- orthorhombic Zn₄NiZr (#51): DFT (r2SCAN) dNN(Ni–Zn) 2.30 Å, dNN(Zr–Ni) 2.51 Å, nearest-neighbour Zn–Zn distance 2.53 Å
- triclinic CrO₂F₄ (#2): r2SCAN+rVV10 nearest-neighbour O–O distance 1.19 Å, dNN(Cr–F) 1.75 Å
- tetragonal GaTaPd₂ (#123): DFT (r2SCAN) dNN(Pd–Ga) 2.63 Å, dNN(Pd–Ta) 2.85 Å
- cubic Mn₅W (#216): DFT (r2SCAN) nearest-neighbour Mn–Mn distance 2.35 Å, dNN(W–Mn) 2.80 Å
- Y2Au2Pb (P42/mnm): DFT (r2SCAN) nearest-neighbour Au–Au distance 2.84 Å, dNN(Y–Au) 2.96 Å, dNN(Au–Pb) 3.16 Å
- rhombohedral Al₆Au₁₂Mn (#148): DFT (r2SCAN) dNN(Au–Al) 2.56 Å, dNN(Mn–Au) 2.75 Å
- hexagonal TiZrCSb (#187): DFT (r2SCAN) dNN(Ti–C) 2.20 Å, dNN(Zr–C) 2.31 Å, dNN(Ti–Sb) 2.88 Å, dNN(Zr–Sb) 3.03 Å
- monoclinic Zn₃PtSr₃ (#12): DFT (r2SCAN) dNN(Pt–Zn) 2.59 Å, nearest-neighbour Zn–Zn distance 2.64 Å, dNN(Sr–Zn) 3.16 Å
- triclinic Al₂Ga₅Zn₂ (#2): DFT (r2SCAN) dNN(Zn–Ga) 2.60 Å, dNN(Ga–Al) 2.68 Å, nearest-neighbour Ga–Ga distance 2.68 Å
- Ti2MnRh3 (Cmmm): DFT (r2SCAN) dNN(Ti–Rh) 2.61 Å, dNN(Mn–Rh) 2.67 Å
- rhombohedral InTlNa₂I₆ (#146): r2SCAN+rVV10 dNN(In–I) 2.93 Å, dNN(Na–I) 3.13 Å, dNN(Tl–I) 3.34 Å
- trigonal SnMnGeCl₆ (#163): r2SCAN+U+rVV10 dNN(Mn–Cl) 2.54 Å, dNN(Ge–Cl) 2.65 Å, dNN(Sn–Cl) 2.84 Å
- BaAg2GaSn (P4/nmm): DFT (r2SCAN) dNN(Ag–Ga) 2.66 Å, dNN(Ag–Sn) 2.91 Å, dNN(Ba–Ag) 3.57 Å
- monoclinic PdNi₂Si₂ (#12): DFT (r2SCAN) dNN(Ni–Si) 2.21 Å, dNN(Pd–Si) 2.40 Å
- hexagonal Zn₃Au₃Cu₂ (#189): DFT (r2SCAN) dNN(Cu–Zn) 2.53 Å, dNN(Au–Zn) 2.67 Å
- Rh7Sn3 (C2/m): DFT (r2SCAN) dNN(Rh–Sn) 2.63 Å, nearest-neighbour Rh–Rh distance 2.75 Å
- rhombohedral CdMnC₂O₆ (#148): r2SCAN+U dNN(C–O) 1.29 Å, dNN(Mn–O) 2.19 Å, dNN(Cd–O) 2.31 Å
- La2LuSi2 (P4/mbm): DFT (r2SCAN) nearest-neighbour Si–Si distance 2.47 Å, dNN(Lu–Si) 3.05 Å, dNN(La–Si) 3.19 Å
- Ta3Ni2Pt3 (Immm): DFT (r2SCAN) dNN(Ta–Ni) 2.59 Å, dNN(Ni–Pt) 2.67 Å, dNN(Ta–Pt) 2.79 Å
- monoclinic Cu₈GeSe₆ (#9): DFT (r2SCAN) dNN(Cu–Se) 2.33 Å, dNN(Ge–Se) 2.34 Å
- RbNa2ScBr6 (R3): r2SCAN+rVV10 dNN(Sc–Br) 2.66 Å, dNN(Na–Br) 2.86 Å, dNN(Rb–Br) 3.26 Å
- monoclinic Cs₂I₄O₁₁ (#14): DFT (r2SCAN) dNN(I–O) 1.80 Å, dNN(Cs–O) 3.17 Å
- orthorhombic Co₆GeB₂ (#71): DFT (r2SCAN) nearest-neighbour B–B distance 1.78 Å, dNN(Co–B) 2.00 Å, dNN(Co–Ge) 2.29 Å
- monoclinic La₄Ca₇Ge₆ (#12): DFT (r2SCAN) dNN(Ca–Ge) 2.90 Å, dNN(La–Ge) 3.20 Å, nearest-neighbour Ca–Ca distance 3.21 Å
- tetragonal Ga₂CuPtLa (#129): DFT (r2SCAN) dNN(Cu–Ga) 2.48 Å, dNN(Pt–Ga) 2.50 Å, dNN(La–Cu) 3.30 Å
- DyCd (Pm-3m): DFT (r2SCAN) dNN(Dy–Cd) 3.22 Å
- Cr2Rh9Ir (P4/mmm): DFT (r2SCAN) dNN(Cr–Rh) 2.66 Å, dNN(Rh–Ir) 2.68 Å, nearest-neighbour Rh–Rh distance 2.68 Å
- monoclinic PtSr₂BaO₆ (#14): DFT (r2SCAN) dNN(Pt–O) 1.95 Å, dNN(Sr–O) 2.48 Å, dNN(Ba–O) 2.51 Å
- orthorhombic silver telluride (#59): DFT (r2SCAN) dNN(Ag–Te) 2.87 Å
- trigonal ThLi₂Sb₂ (#164): r2SCAN+rVV10 dNN(Li–Sb) 2.82 Å, dNN(Th–Sb) 3.19 Å
- tetragonal GaCo₂Ge (#123): DFT (r2SCAN) dNN(Co–Ga) 2.48 Å, dNN(Co–Ge) 2.48 Å
- orthorhombic Rh₆CoV₂ (#69): DFT (r2SCAN) dNN(V–Rh) 2.49 Å, dNN(Co–Rh) 2.57 Å